Computed values

Q: What does r2SCAN meta-GGA give for Pb3HgS2Se2 (space group Pmm2)?
A: The min. optical phonon freq. at Γ (imag. as negative) is -54.89 cm^-1.

Task: estimate the DFT (PBEsol) result for InLu3C2F4 (space group Cm) (remark: doubtful: two programs disagree under PBEsol).
Answer: volume per atom 13.7 Å³ per atom

Task: estimate the PET-OMat-S (machine-learned potential) result for Cu4Au (space group I4/m).
Answer: heat of formation -0.03 eV/atom

Q: What does r2SCAN meta-GGA give for CaCo2SiGa (space group I4mm) (lattice fixed to that of CaCo2SiSb)?
A: The density of electronic states g(E) within roughly 0.2 eV on either side of the Fermi level is 0.537 states/eV per atom.

Q: What does r²SCAN50 give for Al2Li2SSe3 (space group C2)?
A: The theoretical lowest direct bandgap is 6.394 eV.

Task: estimate the HSE06 hybrid DFT result for Cd4Zn3S6Se (space group R3m) (at 2 GPa) (remark: without LO-TO splitting).
Answer: maximum zone-center phonon frequency (no LO-TO splitting) 344 cm^-1

Q: What does DFT (PBEsol) give for Na2FrAsSe4 (space group I-42m) (lattice fixed to that of FrNa2AsS4) (remark: doubtful)?
A: The ⟨ε_∞⟩ is 5.207 and the long-wavelength refractive index n_∞ averaged over polarisation directions is 2.282.

Q: What does r²SCAN+D3(BJ) give for PdLiKCl6 (space group P312) (remark: doubtful)?
A: The electron effective mass is 5.00 m_0.

Task: estimate the SevenNet-l3i5 (machine-learned potential) result for Al2CuNi (space group P3m1).
Answer: min. optical phonon freq. at Γ (imag. as negative) 99.49 cm^-1

Task: estimate the SevenNet-l3i5 (machine-learned potential) result for In2CuAgNi2 (space group P3m1).
Answer: elastic stiffness c11 158.7 GPa, elastic stiffness c12 105.1 GPa, elastic stiffness c13 87.84 GPa, elastic stiffness c33 126.1 GPa and elastic stiffness c44 17.47 GPa

Task: estimate the MACE-MPA-0 (machine-learned potential) result for TaYN2O (space group Pmc2_1).
Answer: compression modulus 160 GPa

Q: What does DFT (PBEsol) give for LuKO2 (space group R3m)?
A: The long-wavelength refractive index n_∞ averaged over polarisation directions is 1.929 and the n_e − n_o is -0.145.